Crystal, Symmetry, Method, Magnetic moment [μB per atom]
BaSiB2O6, P32, r²SCAN, 0.00